First-principles data

clean Ag(111) surface, Cl atom (in Cl3Ti; bonded to Ti; one of 3 alike) of the adsorbed product of the step TiCl4 → TiCl3* + Cl*, coverage 0.87 per nm² / r2SCAN ΔSCF on r2SCAN+rVV10 geometries (remark: its lab check passed, but had no case like this; the product may have lower forms) / core-level Cl 2p3/2 binding energy (from the Fermi level, calibrated to one measured line) 198.80 eV
monoclinic HfO₂, Nb_Hf-Fᵢ complex, charge -1, spin 1/2, about C1 symmetry, nucleus: Hf with 7 O at 2.04 to 2.26 Å, 3.44 Å from the atom with the most spin / hybrid DFT (HSE06) (remark: hardly checked against measurements for such a metal; the isotropic part lacks core polarization) / isotropic ¹⁷⁷Hf hyperfine coupling a 13.1 MHz / axial ¹⁷⁷Hf hyperfine coupling b (A∥ = a + 2b) -0.32 MHz
bare (101̄0) surface of GaN, ordered monolayer of the alcohol C18H38O (R-OH → RO* + H*, R = octadecyl, H* on a surface anion), 3.04 molecules per nm², 1 per cell / BEEF-vdW on rev-vdW-DF2 geometries (remark: not checked against measurements) / reaction energy per molecule (from the uncoated surface and the gas, negative if favourable) -3.29 eV
rutile GeO2 (P42/mnm), Be migration by the interstitial mechanism, path: the lowest for long-range travel along one line, charge +2 / DFT (r2SCAN) (remark: not checked against measurements) / migration barrier at a hydrostatic volume change of -1.5% 0.659 eV / migration barrier at a hydrostatic volume change of +1.5% 0.627 eV / migration barrier at -2% biaxial strain in the (001) plane 0.745 eV / migration barrier at +2% biaxial strain in the (001) plane 0.517 eV / migration barrier at -1% strain under uniaxial stress along [100] in the most favourable orientation 0.644 eV / migration barrier at +1% strain under uniaxial stress along [100] in the most favourable orientation 0.618 eV
SiHCl3 adsorbed on bare MgO(100), coverage 0.71 per nm², intact / r2SCAN+rVV10 (remark: not checked against measurements; a bond of the surface opens) / adsorption energy (negative if bound) -1.49 eV
the reaction Ir(C2H4)2(Cp)* → Ir(cyclo[CCHCHCHCH])(C2H4)2* + H* on Ir(111) / harmonic transition-state theory on r2SCAN+rVV10//rev-vdW-DF2 (remark: the same calculation in rev-vdW-DF2 missed its lab check on barriers; an adsorbate's ring lies on the surface, and has nearly left its metal; the barrier may be too low, as DFT didn't follow the whole path; no saddle, as the path falls straight to the products) / log10 of the backward rate constant in s⁻¹ (300 °C, per site at unit coverages) -14.6
the intermediate in the aqueous cleavage of the Si-O bond of Si(CH3)(OH)2-OSi(OH)3 (a cluster model of a low-k organosilicate) by OH⁻ with N(CH3)4⁺, 3 further explicit waters, etchant at 1 mol/L, its parts already together, associative path; at this point: adduct / B3LYP-D4/C-PCM / Si-O distance (bond to the leaving group) 1.674 Å
Si (Fd-3m), Re on Si's site at the perfect 60° dislocation, Burgers vector 1/2⟨110⟩, line along ⟨110⟩, glide plane (111), core structure: glide set, with a 5/7 ring and its core atoms paired along the line, one defect per 15.4 Å of line / dielectric-dependent r2SCAN hybrid on r2SCAN geometries (remark: the same calculation in r2SCAN missed its lab check) / binding energy to the dislocation (positive if they attract, charge -1) 0.96 eV